Simulation summary

At the r2SCAN level, hexagonal LaCu2Sn (space group #194) shows a real part ε1 of the complex permittivity for 633 nm light of 4.4 and an imaginary part of the relative permittivity at 633 nm of 19. At the r2SCAN level, tetragonal YZr2N3 (space group #139) shows a real part ε1 of the complex permittivity for 633 nm light of -7.2 and an imaginary part of the relative permittivity at 633 nm of 1.7. At the r2SCAN level, orthorhombic Sr2Ni3Ge2 (space group #51) shows a real part ε1 of the complex permittivity for 633 nm light of -2.4 and an imaginary part of the relative permittivity at 633 nm of 13. At the r2SCAN level, trigonal PaPdSi (space group #156) shows a real part ε1 of the complex permittivity for 633 nm light of -1.4 and an imaginary part of the relative permittivity at 633 nm of 27. At the r2SCAN level, rhombohedral Ta2Nb5 (space group #166) shows a real part ε1 of the complex permittivity for 633 nm light of -1.8 and an imaginary part of the relative permittivity at 633 nm of 14. According to r2SCAN, cubic Ti3SnH (space group #221) has a real part ε1 of the complex permittivity for 633 nm light of 2.9 and an imaginary part of the relative permittivity at 633 nm of 19. According to r2SCAN, orthorhombic W2NiB2 (space group #71) has a real part ε1 of the complex permittivity for 633 nm light of 6.4 and an imaginary part of the relative permittivity at 633 nm of 23. According to r2SCAN, orthorhombic Y2Pd5Pt5 (space group #47) has a real part ε1 of the complex permittivity for 633 nm light of -9.9 and an imaginary part of the relative permittivity at 633 nm of 20. According to r2SCAN, cubic Hf3NbN (space group #221) has a real part ε1 of the complex permittivity for 633 nm light of -3.4 and an imaginary part of the relative permittivity at 633 nm of 20. According to r2SCAN, hexagonal Ti4AlC2Bi (space group #187) has a real part ε1 of the complex permittivity for 633 nm light of -0.53 and an imaginary part of the relative permittivity at 633 nm of 18. According to r2SCAN, orthorhombic Mg6Ir5Cu (space group #65) has a real part ε1 of the complex permittivity for 633 nm light of -11 and an imaginary part of the relative permittivity at 633 nm of 15. According to r2SCAN, orthorhombic Sr4Zn3In (space group #25) has a real part ε1 of the complex permittivity for 633 nm light of -5.4 and an imaginary part of the relative permittivity at 633 nm of 6.7. According to r2SCAN, tetragonal MnAl (space group #129) has a real part ε1 of the complex permittivity for 633 nm light of -4.7 and an imaginary part of the relative permittivity at 633 nm of 17. At the r2SCAN level, CaMgZn10 (space group Pmmm) shows a real part ε1 of the complex permittivity for 633 nm light of -9.0 and an imaginary part of the relative permittivity at 633 nm of 24. At the r2SCAN level, C15 DyMn2 shows a real part ε1 of the complex permittivity for 633 nm light of -2.7 and an imaginary part of the relative permittivity at 633 nm of 16. At the r2SCAN level, cubic LaYMgZn (space group #216) shows a real part ε1 of the complex permittivity for 633 nm light of -2.3 and an imaginary part of the relative permittivity at 633 nm of 20. At the r2SCAN level, tetragonal La2Ag4ZnAl3 (space group #115) shows a real part ε1 of the complex permittivity for 633 nm light of -5.1 and an imaginary part of the relative permittivity at 633 nm of 15. At the r²SCAN+rVV10 level, tetragonal Ba2RhSbN (space group #123) shows a real part ε1 of the complex permittivity for 633 nm light of 2.0 and an imaginary part of the relative permittivity at 633 nm of 4.4. At the r2SCAN level, AgZn2Al (space group Pmm2) shows a real part ε1 of the complex permittivity for 633 nm light of -27 and an imaginary part of the relative permittivity at 633 nm of 34. According to r2SCAN, orthorhombic SrAuAl2 (space group #63) has a real part ε1 of the complex permittivity for 633 nm light of -5.9 and an imaginary part of the relative permittivity at 633 nm of 14. According to r2SCAN, orthorhombic Mg6GaSn2 (space group #71) has a real part ε1 of the complex permittivity for 633 nm light of 22 and an imaginary part of the relative permittivity at 633 nm of 3.6. According to r2SCAN, hexagonal NbMoGaC (space group #186) has a real part ε1 of the complex permittivity for 633 nm light of 5.1 and an imaginary part of the relative permittivity at 633 nm of 14. According to r²SCAN+rVV10, 1T-PtTe2 has a real part ε1 of the complex permittivity for 633 nm light of -2.2 and an imaginary part of the relative permittivity at 633 nm of 29. According to r²SCAN+rVV10, orthorhombic Ba3LaSe4 (space group #65) has a real part ε1 of the complex permittivity for 633 nm light of 3.1 and an imaginary part of the relative permittivity at 633 nm of 0.42. At the r2SCAN level, Ba5Mg4Zn4 (space group I4/m) shows a real part ε1 of the complex permittivity for 633 nm light of -7.7 and an imaginary part of the relative permittivity at 633 nm of 13. At the r2SCAN level, hexagonal Sc6ZnBi2 (space group #189) shows a real part ε1 of the complex permittivity for 633 nm light of 2.5 and an imaginary part of the relative permittivity at 633 nm of 14. According to r2SCAN, Y2Al3Sn4 (space group Cmce) has a real part ε1 of the complex permittivity for 633 nm light of -6.2 and an imaginary part of the relative permittivity at 633 nm of 34. According to r2SCAN, monoclinic LaMg3Pt (space group #11) has a real part ε1 of the complex permittivity for 633 nm light of -11 and an imaginary part of the relative permittivity at 633 nm of 18. According to r2SCAN, orthorhombic Ru2GeAs (space group #26) has a real part ε1 of the complex permittivity for 633 nm light of 14 and an imaginary part of the relative permittivity at 633 nm of 21. At the r2SCAN level, Ca5PtGe2 (space group I4/mcm) shows a real part ε1 of the complex permittivity for 633 nm light of 2.8 and an imaginary part of the relative permittivity at 633 nm of 8.0. According to r2SCAN, Mg3Si2 (space group P43212) has a real part ε1 of the complex permittivity for 633 nm light of 0.07 and an imaginary part of the relative permittivity at 633 nm of 33. At the r2SCAN level, tetragonal NiRu4Ga5 (space group #123) shows a real part ε1 of the complex permittivity for 633 nm light of 1.6 and an imaginary part of the relative permittivity at 633 nm of 8.0.